Calculated properties

Formula	Space group	System	Theory	Remark	Result	measured
chalcopyrite cadmium tin arsenide(1 1 0)	-	4.3 Å thick layer	SevenNet-l3i5 (machine-learned potential)	-	specific surface energy 0.36 J/m2	-
2H-elemental silver(0001)	-	11.8 Å thick layer	DFT (r2SCAN)	-	specific surface energy 0.88 J/m2	Ag (Fm-3m): mean surface energy 1.1 J/m²
trigonal Pt3SSe5	P31m	two-dimensional structure, thickness of 2 layers	DFT (PBE)	doubtful	VBM depth below vacuum 5.09 eV	-
monoclinic indium metaphosphate	Cc	-	HSE06@PBE	-	calculated bandgap energy 6.27 eV	InP3O9 (phase not stated): band gap 5.6 eV